* bare NiSi(010), in the setting Pnma, whose b is the shortest axis, surface Ni atom (bonded to 4 Si, and to Hf of the adsorbate; 0.1 Å below the adsorbate-free surface's top heavy atom) beside intact adsorbed Hf(NMe2)4, coverage 0.44 per nm²: r2SCAN+rVV10 (remark: the thin slab distorts; the surface is metastable, as it has a lower form; partly dissociated, with a bond stretched by over 18%) d_min(Ni–Si) 2.21 Å, longest Ni–Si bond length 2.34 Å, d(Ni–Hf_ads) 2.99 Å